CaSnZr2O6 (space group P4/mmm, No. 123)
functional: SevenNet-l3i5 (machine-learned potential)
remark: without LO-TO splitting
highest Γ-point phonon frequency: 759 cm^-1

TaNbO5 (space group Pmc21, No. 26), ε_biax = +3% in the (010) plane, all other strains zero
functional: SevenNet-0 (machine-learned potential)
energy difference ΔE with respect to the unstrained lattice: 5.234 meV per atom
average of the two in-plane principal stresses (tension taken as positive): 1.392 GPa

chalcopyrite zinc tin arsenide (space group I-42d, No. 122), at 6 GPa
functional: GGA-PBE
volume change: -8.734 %

FePt2Ni (space group P3m1, No. 156)
functional: r²SCAN
mass per unit volume: 15.37 g/cm^3
mean nearest-neighbour distance: 2.558 Å
a-axis lattice constant: 2.686 Å
lattice constant c: 8.728 Å
average Fe-site bond length (12 nearest neighbors): 2.621 Å
experimental value: FePt2Ni (ferronickelplatinum, P4/mmm): density 15.39 g/cm³